Pd-doped Cu(111)/bilayer graphene coincidence interface, one solute atom per 0.66 nm², matched at 12:13 surface cells, rotated by 16.1°, graphene strained by -1.5% and -1.5% by r2SCAN+rVV10 (remark: the same calculation in r2SCAN missed its lab check; an idealized interface, with no sites tried inside the graphene) -> Rice-Wang change in the work of separation per solute atom (negative if embrittling) (solute on the Cu fracture surface) 0.06 eV, change in the work of separation per area (solute on the Cu fracture surface) 0.01 J/m²
V_O at a (11-20) 180° domain wall in wurtzite ZnO, armchair domain wall, defect charge 0, wall area per defect 116 Å², moving as a flat plane by LDA on r2SCAN+rVV10 geometries (remark: not checked against measurements) -> barrier for the wall to step through the defect (easier direction) 1.037 eV, barrier for the wall to step through the defect (harder direction) 1.038 eV, highest overall climb for the wall to pass the defect (easier direction) 1.146 eV, highest overall climb for the wall to pass the defect (harder direction) 1.146 eV, barrier for the same area of wall without the defect 1.039 eV
cubic gallium phosphide, Au at the Ga position, charge state -1, total spin 1/2, point group approx. Cs by HSE06 -> net spin on all the Au atoms 0.23 electrons, net spin on all the Ga atoms 0.10 electrons, net spin on all the P atoms 0.67 electrons
amorphous Al2O3 with no adsorbates or capping groups, etch step *AlF + HF(g) → *AlF-F + H (on 1 O) (HF splitting its H-F bond; once the site has reacted with 1 HF), at a site with one Al that starts bonded to F at 1.66, O at 1.71, O at 1.79 and O at 1.83 Å, 1.11 nm² cell by rev-vdW-DF2//r2SCAN+rVV10 (remark: not checked against measurements; one patch of a glass that a learned potential made) -> adsorption energy before reaction (negative if bound) -0.93 eV, reaction energy (from the separated reactants to the product) -1.06 eV
ferroelectric Pca2_1 HfO2(001) film sandwiched between Mo(110) electrodes under short-circuit conditions, 8 cation planes thick, bcc Mo strained to fit the film, abrupt single-domain model, polarization counted from cubic fluorite, with 1/2 O added and 1/2 H added for each outermost cation at its top interface, polarized away from the top interface by PBEsol with a finer k-mesh on r2SCAN+rVV10 geometries (remark: not checked against measurements; includes any change in the interface's reconstruction) -> energy change from the stoichiometric interface (relative to O2 and H2 at 0 K, uncorrected) -4.44 eV per OH added
Ga-Zn-O in the amorphous phase (Ga:Zn at. ratio 5:1), O atom (bonded to 2 Ga and 1 Zn; 3.13 Å from the defect) at an O vacancy (charge +2; the missing O was bonded to 3 Ga and 1 Zn; nearest metals Zn at 2.3 Å, Ga at 2.4 Å, Ga at 2.5 Å, Ga at 2.6 Å and Ga at 3.2 Å) by LAK on r2SCAN geometries (remark: such values missed their lab check; a learned potential made the glass; includes a lasting rearrangement of the glass) -> quadrupole coupling C_Q of ¹⁷O 5.28 MHz
single Co adatom on Mo(110) with 0.25 ML Pd substituted into the top layer by PBEsol (remark: not checked against measurements; functionals disagree on its spin; the added element's arrangement is assumed) -> hopping diffusion barrier in the easiest direction 0.896 eV, barrier for exchange with a surface atom 0.776 eV
substitutional Nb at a site 0.3 Å below the Ru(10-11) surface by rev-vdW-DF2 (remark: this method missed its lab check on pure metals) -> substitution energy (Nb taken from solid Nb, Ru returned to solid Ru) -0.76 eV, segregation energy (from the like site 4.4 Å deep, negative if this site is favored) -0.16 eV
amorphous In-Zn oxide (In:Zn = 1:1), Zn atom (neighbours O at 1.88, 1.90 and 1.95 Å; nearest metal In at 3.02 Å; 4.5 Å from the defect) at an O vacancy holding one H (charge 0; as H on metal; the missing O was bonded to 3 In; nearest metals In at 2.0 Å, In at 2.3 Å, Zn at 2.8 Å, In at 2.8 Å and Zn at 3.2 Å) by r²SCAN (remark: not checked against measurements; a learned potential made the glass; it may ionize in a larger cell; the isotropic part lacks core polarization; this form is never the stable one in HSE06) -> isotropic ⁶⁷Zn hyperfine coupling 35.3 MHz, principal ⁶⁷Zn hyperfine value (smallest in size) 28.6 MHz, principal ⁶⁷Zn hyperfine value (middle in size) 31.8 MHz, principal ⁶⁷Zn hyperfine value (largest in size) 45.6 MHz
reaction Co(iPr-amd)2* → Co(iPr-amd)* + iPr-amd* on Si-terminated CoSi2(111) precovered with 5.4 Cl per nm², 1.49 nm² cell, iPr-amd: N,N'-diisopropylacetamidinate by rev-vdW-DF2 (remark: a lower path may have been missed) -> Co-N distance in the transition state (breaking bond) 2.77 Å, magnitude of the transition state's imaginary frequency (rigid slab) 72 cm-1, net Bader charge on the adsorbate in the transition state 0.45 e, zero-point correction to the forward barrier -0.04 eV
first transition state in the aqueous oxidation of the Si-H bond of Si(GeH3)(SiH3)2-H (a cluster model of SiGe) by H2O2, 3 further explicit waters, etchant at 1 mol/L, multistep oxidation; at this point: Si-O forms and 2 H transfers by ωB97M-V/SMD//B3LYP-D4 -> Si-H Wiberg bond order (bond to the leaving group) 0.90, intrinsic atomic orbital charge on the central Si 0.33 e, intrinsic atomic orbital charge on the leaving H -0.14 e, Si-O Wiberg bond order (forming bond) 0.31
F-43m InSb host with calcium incorporated at 3.12% of the indium lattice positions (4.5×10²⁰ cm⁻³), neutral dopants in a periodic supercell, lattice constants fixed at the undoped r2SCAN+rVV10 values, without SOC by LAK on r2SCAN geometries (remark: not checked against measurements) -> Fermi level below the valence band edge 0.172 eV, Fermi level below the conduction band edge 0.588 eV
amorphous InGaZnO_x (In/Ga/Zn molar ratio 3/2/1), In atom (with a share of the trapped electrons; neighbours O at 2.11, 2.18, 2.21 and 2.37 Å; nearest metal In at 2.88 Å; 5.15 Å from the defect) at interstitial H (charge -1; as a hydroxyl; nearest metals Zn at 2.4 Å, Zn at 2.6 Å, Ga at 2.7 Å, In at 2.7 Å and In at 3.0 Å) by r2SCAN ΔSCF (remark: not checked against measurements; a learned potential made the glass; metals trap two of the electrons, and in HSE06 such forms are almost never as stable as charge +1; includes a lasting rearrangement of the glass; without the cell's charged background, about 0.2 eV higher per unit of positive charge) -> core-level In 3d binding-energy shift (relative to its element's mean in the defect-free film) -0.09 eV
amorphous InGaZnO4 capped with amorphous SiO2 (model no. 2), O atom (bonded to 1 Si at 1.58 Å and 1 In at 2.05 Å with an angle of 130°; 2.7 Å from the defect's centre; 1.7 Å into the amorphous SiO2 from the interface) at an O vacancy with added 2 F (charge 0; at the interface) in a stack by r2SCAN ΔSCF on HSE06 geometries (remark: atoms' shifts narrowly missed their lab check; one small model of the interface) -> core-level O 1s binding-energy shift (relative to the same atom without the defect) -0.18 eV
Si2H6/Ti5Si3(0001) with mixed Si/Ti termination by r2SCAN+rVV10//rev-vdW-DF2 (remark: the same calculation in rev-vdW-DF2 missed its lab check on binding energies; run without spin, with rev-vdW-DF2's change with spin added; the program warned about an electronic state) -> harmonic free energy of adsorption at 10 Pa (200 °C) -1.45 eV, harmonic free energy of adsorption at 10 Pa (300 °C) -1.20 eV, harmonic free energy of adsorption at 10 Pa (400 °C) -0.94 eV
In-Ga-O in the amorphous phase (In:Ga at. ratio 3:1), O atom (bonded to 3 In and 1 Ga; 2.64 Å from the defect) at two interstitial H from a split H2 (charge 0; as one H on metal and a hydroxyl; the metals nearest to either H are In at 1.9 Å, In at 2.4 Å, Ga at 2.4 Å, In at 2.5 Å and In at 2.9 Å) by r²SCAN (remark: not checked against measurements; a learned potential made the glass; with the core hole its sign may differ) -> initial-state O 1s binding-energy shift (relative to its element's mean in the defect-free film) 0.10 eV, initial-state O 1s binding-energy shift (relative to the same atom without the defect) 0.07 eV